Mn on Ga's site next to a vacancy of Ga in wurtzite GaN (P63mc) (charge +1, spin 2, about C1 symmetry, nucleus: Ga with 4 N at 1.93 to 1.96 Å, 6.11 Å from the atom with the most spin) was studied in PBEsol on HSE06 geometries (remark: a state with opposed spins is lower; the ground state is unsure; the isotropic part lacks core polarization), where its gallium-69 contact hyperfine constant equals -19.4 MHz and its dipolar hyperfine coupling T(⁶⁹Ga) (A∥ = A_iso + 2T) equals 0.06 MHz.

Within r2SCAN on HSE06 geometries, a C–Li defect pair (C_O–Li_Ga) in monoclinic gallium sesquioxide (charge +1, spin 1/2, on the Ga site with 6 O at a mean 2.00 Å and the O site with 4 Ga at a mean 2.01 Å, about Cs symmetry, nucleus: Ga with 4 O at 1.82 to 1.90 Å, 2.94 Å from the atom with the most spin, mean of 2 alike) (remark: this charge is never the stable one; the isotropic part lacks core polarization; in a test radical the isotropic part was over 25% off the all-electron value) is found to have a gallium-69 contact hyperfine constant of 158 MHz and a dipolar hyperfine coupling T(⁶⁹Ga) (A∥ = A_iso + 2T) of 6.73 MHz.